Simulation summary

Calculations on an isolated neutral S–Mn atom pair (lowest-energy state found, with respect to the isolated atoms) with scalar-relativistic MP2 (remark: not checked against measurements) yield an energy relative to the separated atoms at R = 1.8 Å of -1.626 eV. Calculations on an isolated pair of neutral As and Lu atoms (lowest electronic state found, relative to the separate atoms) with scalar-relativistic PBE0 (remark: not checked against measurements) yield an energy relative to the separated atoms at R = 0.8 Å of 473.2 eV, an energy relative to the separated atoms at R = 0.9 Å of 289.7 eV, an energy relative to the separated atoms at R = 1 Å of 182.3 eV, an energy relative to the separated atoms at R = 1.1 Å of 115.7 eV, an energy relative to the separated atoms at R = 1.2 Å of 74.11 eV and an energy relative to the separated atoms at R = 1.3 Å of 47.49 eV. Calculations on an isolated neutral Se–Br atom pair (lowest-energy state found, with respect to the isolated atoms) with scalar-relativistic CCSD(T) (remark: not checked against measurements) yield an energy relative to the separated atoms at R = 0.6 Å of 1077.8 eV, an energy relative to the separated atoms at R = 0.7 Å of 597.3 eV, an energy relative to the separated atoms at R = 0.8 Å of 353.0 eV, an energy relative to the separated atoms at R = 0.9 Å of 221.2 eV, an energy relative to the separated atoms at R = 1 Å of 144.0 eV and an energy relative to the separated atoms at R = 1.1 Å of 95.05 eV. With scalar-relativistic LDA, we obtain for an isolated neutral Sn–Lu atom pair (lowest-energy state found, with respect to the isolated atoms) (remark: not checked against measurements) an energy relative to the separated atoms at R = 2.6 Å of -2.684 eV. With scalar-relativistic MP2, we obtain for an isolated neutral B–W atom pair (lowest-energy state found, with respect to the isolated atoms) (remark: not checked against measurements; lacks spin-orbit coupling, which matters here) an energy relative to the separated atoms at R = 1.3 Å of 6.282 eV, an energy relative to the separated atoms at R = 1.4 Å of 2.155 eV, an energy relative to the separated atoms at R = 1.5 Å of -0.387 eV, an energy relative to the separated atoms at R = 1.6 Å of -1.621 eV and an energy relative to the separated atoms at R = 1.8 Å of -2.915 eV. Calculations on an isolated pair of neutral K and Se atoms (lowest electronic state found, relative to the separate atoms) with scalar-relativistic r²SCAN (remark: not checked against measurements) yield an energy relative to the separated atoms at R = 1.8 Å of 4.361 eV, an energy relative to the separated atoms at R = 2 Å of 0.875 eV, an energy relative to the separated atoms at R = 2.2 Å of -0.969 eV and an energy relative to the separated atoms at R = 2.4 Å of -1.880 eV. With scalar-relativistic r²SCAN, we obtain for an isolated pair of neutral S and Zr atoms (lowest electronic state found, relative to the separate atoms) (remark: not checked against measurements) an energy relative to the separated atoms at R = 0.5 Å of 1212.2 eV, an energy relative to the separated atoms at R = 0.6 Å of 690.6 eV, an energy relative to the separated atoms at R = 0.7 Å of 428.3 eV and an energy relative to the separated atoms at R = 0.8 Å of 277.5 eV. With scalar-relativistic MP2, we obtain for an isolated neutral Zn–La atom pair (lowest-energy state found, with respect to the isolated atoms) (remark: not checked against measurements) an energy relative to the separated atoms at R = 1.5 Å of 22.79 eV, an energy relative to the separated atoms at R = 1.6 Å of 15.69 eV, an energy relative to the separated atoms at R = 1.8 Å of 7.689 eV, an energy relative to the separated atoms at R = 2.4 Å of 0.537 eV and an energy relative to the separated atoms at R = 2.6 Å of 0.058 eV. With scalar-relativistic Hartree-Fock, we obtain for an isolated neutral B–Zr atom pair (lowest-energy state found, with respect to the isolated atoms) (remark: not checked against measurements) an energy relative to the separated atoms at R = 0.125 Å of 9360.0 eV, an energy relative to the separated atoms at R = 0.15 Å of 6757.3 eV, an energy relative to the separated atoms at R = 0.2 Å of 3935.1 eV, an energy relative to the separated atoms at R = 0.25 Å of 2557.7 eV, an energy relative to the separated atoms at R = 0.3 Å of 1744.3 eV and an energy relative to the separated atoms at R = 0.35 Å of 1206.7 eV. With scalar-relativistic r²SCAN, we obtain for an isolated pair of neutral In and Te atoms (lowest electronic state found, relative to the separate atoms) (remark: not checked against measurements) an energy relative to the separated atoms at R = 2.4 Å of -2.490 eV. With scalar-relativistic r²SCAN, we obtain for an isolated neutral Kr–In atom pair (lowest-energy state found, with respect to the isolated atoms) (remark: not checked against measurements) an energy relative to the separated atoms at R = 3.5 Å of -0.016 eV. Calculations on an isolated pair of neutral H and Al atoms (lowest electronic state found, relative to the separate atoms) with scalar-relativistic Hartree-Fock (remark: not checked against measurements) yield an energy relative to the separated atoms at R = 0.6 Å of 34.24 eV, an energy relative to the separated atoms at R = 0.7 Å of 21.97 eV, an energy relative to the separated atoms at R = 0.8 Å of 13.49 eV, an energy relative to the separated atoms at R = 0.9 Å of 7.761 eV, an energy relative to the separated atoms at R = 1 Å of 3.935 eV and an energy relative to the separated atoms at R = 1.1 Å of 1.420 eV. Calculations on an isolated neutral Fe–Hg atom pair (lowest-energy state found, with respect to the isolated atoms) with scalar-relativistic Hartree-Fock (remark: not checked against measurements) yield an energy relative to the separated atoms at R = 0.8 Å of 451.7 eV, an energy relative to the separated atoms at R = 0.9 Å of 277.8 eV, an energy relative to the separated atoms at R = 1 Å of 178.1 eV, an energy relative to the separated atoms at R = 1.1 Å of 117.9 eV, an energy relative to the separated atoms at R = 1.2 Å of 79.86 eV and an energy relative to the separated atoms at R = 1.3 Å of 55.06 eV. With scalar-relativistic Hartree-Fock, we obtain for an isolated neutral Li–Be atom pair (lowest-energy state found, with respect to the isolated atoms) (remark: not checked against measurements) an energy relative to the separated atoms at R = 0.6 Å of 33.77 eV, an energy relative to the separated atoms at R = 0.7 Å of 21.78 eV, an energy relative to the separated atoms at R = 0.8 Å of 15.08 eV, an energy relative to the separated atoms at R = 0.9 Å of 11.10 eV, an energy relative to the separated atoms at R = 1 Å of 8.544 eV and an energy relative to the separated atoms at R = 1.1 Å of 6.765 eV. Calculations on an isolated neutral Ni–Pt atom pair (lowest-energy state found, with respect to the isolated atoms) with scalar-relativistic CCSD(T) (remark: not checked against measurements; lacks spin-orbit coupling, which matters here; less sure, as one determinant describes the pair poorly) yield an energy relative to the separated atoms at R = 1.5 Å of 12.11 eV, an energy relative to the separated atoms at R = 1.8 Å of -0.055 eV and an energy relative to the separated atoms at R = 2 Å of -2.131 eV. With scalar-relativistic LDA, we obtain for an isolated neutral He–Tl atom pair (lowest-energy state found, with respect to the isolated atoms) (remark: not checked against measurements; lacks spin-orbit coupling, which matters here) an energy relative to the separated atoms at R = 0.6 Å of 162.3 eV, an energy relative to the separated atoms at R = 0.7 Å of 98.65 eV, an energy relative to the separated atoms at R = 0.8 Å of 62.23 eV, an energy relative to the separated atoms at R = 0.9 Å of 40.09 eV, an energy relative to the separated atoms at R = 1 Å of 26.17 eV and an energy relative to the separated atoms at R = 1.1 Å of 17.25 eV. With scalar-relativistic ωB97M-V, we obtain for an isolated pair of neutral Ni and Ag atoms (lowest electronic state found, relative to the separate atoms) (remark: not checked against measurements) an energy relative to the separated atoms at R = 2.2 Å of -1.435 eV. Calculations on an isolated pair of neutral V atoms (lowest electronic state found, relative to the separate atoms) with scalar-relativistic MP2 (remark: not checked against measurements; far from CCSD(T), as second order isn't enough) yield an energy relative to the separated atoms at R = 1 Å of 45.69 eV, an energy relative to the separated atoms at R = 1.1 Å of 21.95 eV, an energy relative to the separated atoms at R = 1.2 Å of 6.907 eV, an energy relative to the separated atoms at R = 1.3 Å of -1.067 eV, an energy relative to the separated atoms at R = 1.4 Å of -7.297 eV and an energy relative to the separated atoms at R = 1.5 Å of -12.00 eV. With scalar-relativistic LDA, we obtain for an isolated neutral Al–Tl atom pair (lowest-energy state found, with respect to the isolated atoms) (remark: not checked against measurements; lacks spin-orbit coupling, which matters here) an energy relative to the separated atoms at R = 1.6 Å of 9.578 eV, an energy relative to the separated atoms at R = 1.8 Å of 3.227 eV, an energy relative to the separated atoms at R = 2 Å of 0.217 eV, an energy relative to the separated atoms at R = 2.2 Å of -1.140 eV and an energy relative to the separated atoms at R = 2.4 Å of -1.661 eV. Calculations on the Ca–Ca pair (neutral atoms, isolated) (lowest-energy state found, with respect to the isolated atoms) with scalar-relativistic Hartree-Fock (remark: not checked against measurements) yield an energy relative to the separated atoms at R = 1.8 Å of 9.908 eV, an energy relative to the separated atoms at R = 2 Å of 6.364 eV, an energy relative to the separated atoms at R = 2.2 Å of 4.373 eV, an energy relative to the separated atoms at R = 2.4 Å of 3.102 eV, an energy relative to the separated atoms at R = 2.6 Å of 2.109 eV and an energy relative to the separated atoms at R = 2.8 Å of 1.398 eV. With scalar-relativistic ωB97M-V, we obtain for an isolated pair of neutral Li and Co atoms (lowest electronic state found, relative to the separate atoms) (remark: not checked against measurements) an energy relative to the separated atoms at R = 0.7 Å of 60.00 eV, an energy relative to the separated atoms at R = 0.8 Å of 35.02 eV, an energy relative to the separated atoms at R = 0.9 Å of 20.89 eV, an energy relative to the separated atoms at R = 1 Å of 12.94 eV, an energy relative to the separated atoms at R = 1.1 Å of 8.119 eV and an energy relative to the separated atoms at R = 1.2 Å of 5.271 eV. Calculations on an isolated neutral P–Lu atom pair (lowest-energy state found, with respect to the isolated atoms) with scalar-relativistic MP2 (remark: not checked against measurements) yield an energy relative to the separated atoms at R = 1 Å of 118.9 eV, an energy relative to the separated atoms at R = 1.1 Å of 75.02 eV, an energy relative to the separated atoms at R = 1.2 Å of 47.31 eV, an energy relative to the separated atoms at R = 1.3 Å of 30.04 eV, an energy relative to the separated atoms at R = 1.5 Å of 12.18 eV and an energy relative to the separated atoms at R = 1.6 Å of 7.155 eV. Calculations on an isolated neutral F–Ca atom pair (lowest-energy state found, with respect to the isolated atoms) with scalar-relativistic Hartree-Fock (remark: not checked against measurements) yield an energy relative to the separated atoms at R = 0.4 Å of 847.5 eV, an energy relative to the separated atoms at R = 0.45 Å of 636.9 eV, an energy relative to the separated atoms at R = 0.5 Å of 475.6 eV, an energy relative to the separated atoms at R = 0.6 Å of 261.1 eV, an energy relative to the separated atoms at R = 0.7 Å of 146.6 eV and an energy relative to the separated atoms at R = 0.8 Å of 85.75 eV. With scalar-relativistic ωB97M-V, we obtain for an isolated neutral Se–Y atom pair (lowest-energy state found, with respect to the isolated atoms) (remark: not checked against measurements) an energy relative to the separated atoms at R = 0.3 Å of 8441.1 eV, an energy relative to the separated atoms at R = 0.35 Å of 5704.9 eV, an energy relative to the separated atoms at R = 0.4 Å of 3945.9 eV, an energy relative to the separated atoms at R = 0.45 Å of 2835.0 eV, an energy relative to the separated atoms at R = 0.5 Å of 2110.1 eV and an energy relative to the separated atoms at R = 0.6 Å of 1134.9 eV.